Calculated properties

Compound & System & Functional & Remark & Absolute change in vacuum-level offset upon doping [eV] \\
\hline
a free-standing (101) film of 6 cation layers cut from tetragonal (P42/nmc) ZrO2 & indexed on a 3.6 × 3.6 × 5.2 Å cell, with 2 H2O taken up on each face, doped with 2 Gd for Zr and 1 O vacancy per 45 Å² cell, dopants in the middle layers & r2SCAN on r2SCAN+rVV10 geometries & not checked against measurements; sensitive to the arrangement of H & 0.38 \\
free-standing (-111) slab of monoclinic (P21/c) HfO2 with 6 cation layers & with 2 H2O taken up on each face, doped with 1 La for Hf and 1 interstitial H per 44 Å² cell, dopants in the middle layers & r2SCAN+rVV10 & not checked against measurements; sensitive to the arrangement of H & 0.66 \\